First-principles data

At the r2SCAN-D4/SMD//B3LYP-D4 level, the aqueous cleavage of the Si-Ge bond of SiH2(GeH3)-GeH3 (a cluster model of SiGe) by HF (4 further explicit waters, etchant at 1 mol/L, associative path) (remark: this method missed its lab check; a structure keeps a stray imaginary mode; ωB97M-V's barriers for Ge and SiGe are far above those from measured etch rates) shows a Gibbs free energy barrier at 25 °C (largest rise from the reactants or any preceding minimum) of 94.3 kJ/mol and a log10 of the reaction rate per bond in 1/s from the Eyring equation at 25 °C with 1 M etchant of -3.7. According to transition-state theory on rev-vdW-DF2//r2SCAN+rVV10, the reaction GaCl3(g) → GaCl2* + Cl* (dissociative adsorption) at the two atoms of one dimer (bare As and bare As) on c(4×4)β reconstruction of clean AlAs(001) (dimer at the middle position of its block, surface cell of 1.28 nm²) (remark: r2SCAN+rVV10 missed its lab check on barriers) has a common logarithm of the reaction rate in s⁻¹ per open site under 1 Torr of reactant gas at 400 °C of -3.4, a common logarithm of the reaction rate in s⁻¹ per open site under 1 Torr of reactant gas at 550 °C of -2.4, a common logarithm of the reaction rate in s⁻¹ per open site under 1 Torr of reactant gas at 700 °C of -1.6, a log10 k for the surface reaction of the adsorbed reactant (k in s⁻¹, 400 °C) of 1.9, a log10 k for the surface reaction of the adsorbed reactant (k in s⁻¹, 550 °C) of 3.9 and a log10 k for the surface reaction of the adsorbed reactant (k in s⁻¹, 700 °C) of 5.3.